| Crystal | Space group | System | Theory | Remark | Highest phonon wavenumber at q = 0 (without LO–TO splitting) [cm^-1] |
|---|---|---|---|---|---|
| intermetallic HfIn2Al | I-4m2, #119 | - | HISS | without LO-TO splitting | 224 |
| TaCu3S2Te2 | Cmm2, #35 | at 6 gigapascals | PBEsol | without LO-TO splitting | 400 |
| intermetallic Ti2Sn | P6_3/mmc, #194 | biaxial ε∥ = +1.5%, (0001) plane | PBEsol | without LO-TO splitting | 292 |
| CsErS2 (cesium erbium sulfide) | R-3m, #166 | biaxial ε∥ = -1.2%, (0001) plane | PBEsol | without LO-TO splitting | 265 |